DFT results

- Ca2Ni3Ge [P63/mmc]: r2SCAN mean Bader charge on calcium atoms 1.26 e, mean Bader charge on nickel atoms -0.62 e, mean Bader charge on germanium atoms -0.67 e
- ScZrAu2 [P4/mmm]: r2SCAN hyperbolic bandwidth 0.00 eV, average interband contribution to Im(ε) in the 800–2500 nm range 35